Crystal; Space group; Case; Functional; Result
Pb2ZrHfO6; P4/mmm; -; DFT (PBE); V/N 15 Å3/atom
triclinic ScGaGeSiO₇; P1; -3% biaxial strain in the (001) plane; DFT-LDA; hole effective mass mh* harmonically averaged over directions 1.485 m_0